A C substitutional on Be (CBe) in alpha-BeO (+2 charge state, 1 × 10²⁰ defects per cm³, excluding scattering by free carriers, isotropic average) was studied in PBEsol (partly with r²SCAN force constants) + T-matrix and Boltzmann transport (remark: the same calculation in r2SCAN missed its lab check on dopants that give free carriers), where its lattice thermal conductivity at 300 K (with only the defect's mass change) equals 362 W/(m K). A substitutional Mo dopant (MoC) in cubic C (Fd-3m, no. 227) (q = -1, S = 1/2, no scattering by free electrons or holes) was studied in HSE06 (partly with r²SCAN force constants) + T-matrix and Boltzmann transport (remark: the same calculation in r2SCAN missed its lab check on dopants that give free carriers; leaves out scattering by the defect's spin or reorientation; rough, as it's largely extrapolated to long waves; rough, as its electronic state depends on the k-points; the force constants are rough), where its lattice thermal conductivity at 300 K (1e21 defects/cm³) equals 127 W/(m K). Within PBEsol (partly with r²SCAN force constants) + T-matrix and Boltzmann transport, Pt on C's site in 3C-SiC (F-43m) (charge +1, 1 unpaired electron, no free-carrier scattering) (remark: the same calculation in r2SCAN missed its lab check on dopants that give free carriers; the defect's scattering is probably a little low; leaves out scattering by the defect's spin or reorientation; rough, as it's largely extrapolated to long waves; from a small supercell, whose images affect the defect strongly; rough, as it relaxed to another structure than r2SCAN's; that move may be an artifact of one k-point; rough, as its distortion may be an artifact of one k-point) is found to have a lattice thermal conductivity at 300 K (1e21 defects/cm³) of 33.5 W/(m K). Within HSE06 (partly with r²SCAN force constants) + T-matrix and Boltzmann transport, a Ge substitutional on Ga (GeGa) in rhombohedral ZnInGaO4 (R3m, no. 160) (ordered cell, q = +1, no phonon-electron scattering, n_def = 1e20 cm⁻³, isotropic average) (remark: the same calculation in r2SCAN missed its lab check on dopants that give free carriers; the defect's scattering is probably a little low; the real, disordered material conducts heat much less well) is found to have a lattice thermal conductivity at 300 K (free paths limited by boundaries to 20 nm) of 5.76 W/(m K), a lattice thermal conductivity at 300 K (free paths limited by boundaries to 100 nm) of 10.5 W/(m K) and a lattice thermal conductivity at 300 K (free paths limited by boundaries to 1000 nm) of 17.8 W/(m K). Within PBEsol (partly with r²SCAN force constants) + T-matrix and Boltzmann transport, an As substitutional on N (AsN) in AlN (charge state +1, 1 unpaired electron, free-carrier scattering neglected, defect concentration 1×10²⁰ cm⁻³, directionally averaged) (remark: the same calculation in r2SCAN missed its lab check on dopants that give free carriers; the defect's scattering is probably a little low; leaves out scattering by the defect's spin or reorientation; from a small supercell, whose images affect the defect strongly; sensitive to a small gap between the defect's levels) is found to have a lattice thermal conductivity at 300 K (free paths limited by boundaries to 20 nm) of 23.5 W/(m K), a lattice thermal conductivity at 300 K (free paths limited by boundaries to 100 nm) of 41.2 W/(m K) and a lattice thermal conductivity at 300 K (free paths limited by boundaries to 1000 nm) of 56.8 W/(m K). Within HSE06 (partly with r²SCAN force constants) + T-matrix and Boltzmann transport, a Sb substitutional on Si (SbSi) in beta-Si3N4 (+1 charge state, excluding phonon scattering by free carriers, isotropic average) (remark: the same calculation in r2SCAN missed its lab check on dopants that give free carriers; the defect's scattering is probably a little low; may not be converged in the phonon mesh; this method makes the pure crystal's conductivity far too high) is found to have a lattice thermal conductivity at 300 K (1e17 defects/cm³) of 203 W/(m K), a lattice thermal conductivity at 300 K (1e18 defects/cm³) of 195 W/(m K), a lattice thermal conductivity at 300 K (1e19 defects/cm³) of 152 W/(m K) and a lattice thermal conductivity at 300 K (1e20 defects/cm³) of 72.3 W/(m K). Within PBEsol (partly with r²SCAN force constants) + T-matrix and Boltzmann transport, oxygen vacancies in α-Al2O3 (R-3c, no. 167) (neutral, defect concentration 1 × 10²⁰ cm⁻³) (remark: the same calculation in r2SCAN missed its lab check; a lower structure may have been missed; this charge state may not be the stable one) is found to have a lattice thermal conductivity at 300 K (perpendicular to c) of 32.5 W/(m K) and a lattice thermal conductivity at 300 K (along c) of 33.1 W/(m K). Within PBEsol (partly with r²SCAN force constants) + T-matrix and Boltzmann transport, C on Si's site in zinc-blende GeSi (F-43m) (ordered model, neutral, 1e20 defects/cm³) (remark: the same calculation in r2SCAN missed its lab check; the real, disordered material conducts heat much less well) is found to have a lattice thermal conductivity at 300 K (with only the defect's mass change) of 104 W/(m K) and a lattice thermal conductivity at 300 K (with only the defect's force-constant change) of 79.3 W/(m K). A Na substitutional on Ga (NaGa) in GaP (-2 charge state, excluding phonon scattering by free carriers) was studied in r²SCAN + T-matrix and Boltzmann transport (remark: this method missed its lab check on dopants that give free carriers; the defect's scattering is probably a little low), where its lattice thermal conductivity at 300 K (1e17 defects/cm³) equals 103 W/(m K), its lattice thermal conductivity at 300 K (1e18 defects/cm³) equals 94.1 W/(m K), its lattice thermal conductivity at 300 K (1e19 defects/cm³) equals 66.0 W/(m K), its lattice thermal conductivity at 300 K (1e20 defects/cm³) equals 33.9 W/(m K) and its lattice thermal conductivity at 300 K (1e21 defects/cm³) equals 13.6 W/(m K).